At the SevenNet-l3i5 (machine-learned potential) level, Pb2ZrSnO6 (P4/mmm) shows an elastic constant C44 of 64.63 GPa.
According to PET-OMAD-S (machine-learned potential), Ti2Ru3RhAl2 (P4/mmm) has an elastic constant C44 of 93.38 GPa, a Poisson's ratio (Voigt–Reuss–Hill average) of 0.283, an aggregate compressional wave velocity VP of 6.320 km/s, a polycrystalline transverse sound velocity of 3.476 km/s and a θD from elastic constants of 481.9 K.
According to PET-MAD-S 1.6 (machine-learned potential), rhombohedral TiNb3WC5 (R3m) has an elastic constant C44 of 194.2 GPa, a Poisson's ratio (Voigt–Reuss–Hill average) of 0.262, an aggregate compressional wave velocity VP of 7.302 km/s, a polycrystalline transverse sound velocity of 4.149 km/s and a θD from elastic constants of 619.5 K.
At the PET-OMat-S (machine-learned potential) level, delta-tungsten mononitride (P-6m2) (on the lattice of WC) shows an elastic constant C44 of 74.42 GPa, a Poisson's ratio (Voigt–Reuss–Hill average) of 0.342, an aggregate compressional wave velocity VP of 5.609 km/s, a polycrystalline transverse sound velocity of 2.751 km/s and a θD from elastic constants of 419.1 K.